Computed values

1. MgBaS₂O₈ (space group R3̄), neutral vacancy on the barium sublattice (V_Ba), 48-atom supercell: DD-PBE0 calculated largest spacing between adjacent energy levels near the Fermi level 8.365 eV, total magnetization of the cell 2 Bohr magnetons, largest on-site spin moment 0.143 Bohr magnetons
2. Mo₃V₃Si₂ (space group R32): PBEsol V/N 13.4 Å3/atom
3. SnTaHfSe₆ (space group Cm), neutral hydrogen interstitial defect (Hᵢ), 27-atom cell, μ_i = μ_i(pure element): rVV10 defect formation enthalpy ΔH_f 0.41 eV
4. SnCuPt₄ (space group C2/m): PBEsol wavenumber of the lowest-lying optical phonon at the Brillouin zone centre (negative if imaginary) 61.16 cm⁻¹
5. Sc3IrRh2Sn3 (space group P-62m), (10-10) surface, 12.8 Å film: LDA work function 3.88 eV
6. Pd₂F₅ (space group P1̄), sulfur atom occupying a fluorine lattice site (S_F) (site 2 of 3), 1 out of 20: AM05 (remark: doubtful: it includes the strain energy of another functional's geometry) ΔE_sub 1.82 eV
7. FeCr₃(0001) slab (space group R3̄m), 4.8 Å thick film: PBEsol+DMFT long-time d-shell moment in the paramagnet (maximum over sites) 1.849 Bohr magnetons, maximum instantaneous local moment of a d shell 2.421 Bohr magnetons, quasiparticle mass enhancement 2.116
8. Al₂Ga₃BAs₆ (space group C2): GFN1-xTB (tight binding) G_Hill 34.14 GPa, isotropic Young's modulus in the Voigt–Reuss–Hill (VRH) scheme 87.97 GPa, Poisson's ratio (Voigt–Reuss–Hill average) 0.288, H_V (empirical estimate) 5.155 GPa
9. Hf2ZrCoCu2Al3 (space group Amm2): HSE06 density of electronic states g(E) within roughly 0.2 eV on either side of the Fermi level 0.487 states/eV per atom
10. ordered HfTaSe₃.₅Te₀.₅ (space group Pm): HSE06+D3(BJ) density of electronic states g(E) within roughly 0.4 eV on either side of the Fermi level 0.301 states/eV per atom
11. CuIr₈(100) slab (space group I4/mmm), 8.1 Å thick film: BEEF-vdW work function 5.15 eV
12. CsUZrTe5 (space group Pmma), neutral Cs vacancy, 32-atom cell, from the pure elements: PBEsol defect formation enthalpy ΔH_f 2.75 eV
13. PH4I (space group P4/nmm), sheet, 2 layers: MACE-MPA-0+D3(BJ) (machine-learned potential) energy of cleavage 0.54 J m⁻²
14. Ag₂Te₂S(010) slab (space group C2/m), 8.5 Å thick film: PBEsol mean NN distance 2.486 Å, slab thickness d between the centres of the outermost atoms 7.554 Å, closest atom–atom distance 2.376 Å
15. Ag₂Mg₄Sr (space group P4₂/mnm): PET-MAD-S 1.6 (machine-learned potential) formation energy from the elements -0.21 eV/atom
16. IrN₂ (space group P2₁/c), tellurium atom occupying an iridium lattice site (Te_Ir), 1 out of 16: PBEsol (remark: doubtful: the moment doesn't fit the electron count, so bands are partly filled on this k-mesh) total magnetization of the cell 0.506 Bohr magnetons, largest on-site spin moment 0.075 Bohr magnetons